- gaseous MgH(OMe)⁻, doublet, anion of: hydrido(methoxo)magnesium: ωB97X-D3(BJ) zero-point energy correction 1.205 eV, harmonic wavenumber of the lowest-frequency vibration 54 cm-1, maximum harmonic wavenumber ν̃_max 2932 cm-1
- gaseous InCl(NEt2), name: chloro(diethylamido)indium: ωB97X-D3(BJ) zero-point energy correction 3.743 eV
- gaseous TiFCl⁺, doublet, cation of: chlorofluorotitanium: ωB97X-D3(BJ) zero-point energy correction 0.092 eV
- gaseous POCl3⁺, doublet, cation of: phosphoryl chloride: ωB97X-D3(BJ) zero-point energy correction 0.249 eV, harmonic wavenumber of the lowest-frequency vibration 146 cm-1, maximum harmonic wavenumber ν̃_max 958 cm-1
- gaseous BMe(PH3)⁺, doublet, rearranged, cation of: methyl(phosphine)boron: ωB97X-D3(BJ) (remark: a structure keeps a stray imaginary mode) zero-point energy correction 1.765 eV
- gaseous Ir(C2H4)⁺, triplet, cation of: (ethylene)iridium: ωB97X-D3(BJ) zero-point energy correction 1.470 eV, harmonic wavenumber of the lowest-frequency vibration 430 cm-1, maximum harmonic wavenumber ν̃_max 3230 cm-1
- gaseous GaHF⁻, singlet, anion of: fluorohydridogallium: ωB97X-D3(BJ) zero-point energy correction 0.149 eV
- gaseous SiHMe2, name: hydridodimethylsilicon: ωB97X-D3(BJ) zero-point energy correction 2.211 eV
- gaseous Rh(C5Me5)⁻, quartet, anion of: (pentamethylcyclopentadienyl)rhodium: ωB97X-D3(BJ) zero-point energy correction 6.016 eV
- gaseous Ni(CO)2⁺, doublet, cation of: dicarbonylnickel: ωB97X-D3(BJ) zero-point energy correction 0.425 eV, harmonic wavenumber of the lowest-frequency vibration 64 cm-1, maximum harmonic wavenumber ν̃_max 2351 cm-1
- gaseous SiMe3(SH), name: trimethyl(sulfanyl)silane: ωB97X-D3(BJ) zero-point energy correction 3.301 eV
- gaseous B(SiH3)⁻, doublet, anion of: (silyl)boron: ωB97X-D3(BJ) zero-point energy correction 0.630 eV, harmonic wavenumber of the lowest-frequency vibration 348 cm-1, maximum harmonic wavenumber ν̃_max 2091 cm-1
- gaseous As(NH2)⁺, doublet, cation of: amidoarsenic: ωB97X-D3(BJ) zero-point energy correction 0.689 eV
- gaseous SO2I2⁻, doublet, anion of: diiododioxosulfur: ωB97X-D3(BJ) zero-point energy correction 0.255 eV, harmonic wavenumber of the lowest-frequency vibration 43 cm-1, maximum harmonic wavenumber ν̃_max 1356 cm-1
- gaseous ZnClI⁻, doublet, anion of: chloroiodozinc: ωB97X-D3(BJ) zero-point energy correction 0.034 eV
- gaseous SiCl3(dmp)⁺, doublet, cation of: trichloro(3-dimethylaminopropyl)silane: ωB97X-D3(BJ) zero-point energy correction 4.751 eV